Computed values

At the HSE06 level, Re on Al's site in zinc-blende AlP (F-43m) shows a most positive thermodynamically stable charge state of 2 e.
According to DD-RSH-CAM, a N_S center in sphalerite (SZn) (remark: a lower state may be missing; a further charge may be stable; this method missed its lab check) has a most positive thermodynamically stable charge state of 2 e and a lowest thermodynamically stable charge state of -1 e.